Simulation summary

## Pt3Zn3Al2 (Pm), neutral Pt-on-Al antisite (13-fold site), 32-atom cell
DFT (r2SCAN) results
DOS near EF (about ±0.4 eV): 0.297 states/eV per atom

## HfNbC2 (P4/mmm)
DFT-PBEsol results
DOS near EF (about ±0.4 eV): 0.279 states/eV per atom

## TaWO4 (P-6m2), V substituting for Ta, 1 in 4
optB88-vdW results
DOS near EF (about ±0.4 eV): 0.210 states/eV per atom
near-EF spin polarization: -24.85 %
cell spin magnetic moment: 2.417 μ_B
maximum local spin moment: 1.373 μ_B

## ordered HfSe₀.₇₅Te₁.₂₅ (P3m1), neutral Se interstitial, 36-atom cell
DFT (LDA) results
DOS near EF (about ±0.4 eV): 0.241 states/eV per atom